DFT results

[DD-r2SCANH with spin-orbit coupling] ZnAlSbTe [R3m]: minimum direct energy gap less the fundamental gap with the dielectric-dependent hybrid DD-r²SCANH = 0.00 eV
[DD-r2SCANH with spin-orbit coupling] Mg6Ge2Si [#71]: minimum direct energy gap less the fundamental gap with the dielectric-dependent hybrid DD-r²SCANH = 0.31 eV